First-principles data

[DFT-LDA] CuPdHf, (110) thin film, ~7 Å thick: density of states within about 0.2 eV of the Fermi level = 0.641 states/eV per atom
[rVV10] monoclinic Ga5InTeSe5 in Cm, two-dimensional crystal, N = 2 layers (remark: doubtful): ionization energy = 5.37 eV